Computed values

Within r2SCAN, CuPSe [Pnma] is found to have a stiffness coefficient c11 of 159 GPa, a stiffness coefficient c12 of 48.1 GPa, a stiffness coefficient c13 of 53.7 GPa, a stiffness coefficient c22 of 90.0 GPa, a stiffness coefficient c23 of 74.4 GPa and a stiffness coefficient c33 of 106 GPa.

Within r2SCAN, CaHfPt2 [P4/mmm] is found to have a stiffness coefficient c11 of 176 GPa, a stiffness coefficient c12 of 91.3 GPa, a stiffness coefficient c13 of 70.0 GPa, a stiffness coefficient c33 of 157 GPa, a stiffness coefficient c44 of 36.7 GPa and a stiffness coefficient c66 of 53.0 GPa.

Ag2TeS3 [Cc] was studied in r2SCAN, where its stiffness coefficient c46 equals 5.2 GPa.

Within r2SCAN, Ba2ScTeO6 [Fm-3m] is found to have a stiffness coefficient c11 of 260 GPa, a stiffness coefficient c12 of 84.0 GPa and a stiffness coefficient c44 of 89.1 GPa.

Within r2SCAN, Cs2RbLuF6 [Fm-3m] is found to have a stiffness coefficient c11 of 74.8 GPa, a stiffness coefficient c12 of 12.6 GPa and a stiffness coefficient c44 of 6.5 GPa.

Within r2SCAN, CrSbSe [P213] is found to have a stiffness coefficient c11 of 155 GPa, a stiffness coefficient c12 of 34.7 GPa and a stiffness coefficient c44 of 44.0 GPa.

Within r2SCAN, TlNO3-III [Pnma] is found to have a stiffness coefficient c44 of 7.5 GPa, a stiffness coefficient c55 of 16.3 GPa and a stiffness coefficient c66 of 8.6 GPa.

Within r2SCAN, Ag2Au6In [C2/m] is found to have a stiffness coefficient c11 of 165 GPa, a stiffness coefficient c12 of 121 GPa, a stiffness coefficient c13 of 107 GPa, a stiffness coefficient c22 of 149 GPa, a stiffness coefficient c23 of 115 GPa and a stiffness coefficient c33 of 167 GPa.

Within r2SCAN, ScCrC2 [P6_3/mmc] is found to have a stiffness coefficient c11 of 345 GPa, a stiffness coefficient c12 of 107 GPa, a stiffness coefficient c13 of 99.0 GPa, a stiffness coefficient c33 of 417 GPa and a stiffness coefficient c44 of 159 GPa.

Within r2SCAN, Ba2InGa4Al3 [P-4m2] is found to have a stiffness coefficient c11 of 89.7 GPa, a stiffness coefficient c12 of 32.7 GPa, a stiffness coefficient c13 of 33.1 GPa, a stiffness coefficient c33 of 105 GPa, a stiffness coefficient c44 of 39.9 GPa and a stiffness coefficient c66 of 37.8 GPa.

Y2Ir2Si [C2/c] was studied in r2SCAN, where its stiffness coefficient c46 equals 9.9 GPa.

LiH3As2O7 [C2/m] was studied in r2SCAN, where its stiffness coefficient c11 equals 83.9 GPa, its stiffness coefficient c12 equals 22.9 GPa, its stiffness coefficient c13 equals 22.3 GPa, its stiffness coefficient c22 equals 58.4 GPa, its stiffness coefficient c23 equals 35.8 GPa and its stiffness coefficient c33 equals 83.8 GPa.